First-principles data

PuAc2Na3Te6 (space group C2/m) by r²SCAN+rVV10 => E_form -1.55 eV/atom
La2TeS (space group R-3m) by r²SCAN+rVV10 => avg. Bader vol. (La) 23.8 Å3, avg. Bader vol. (Te) 41.2 Å3, avg. Bader vol. (S) 28.4 Å3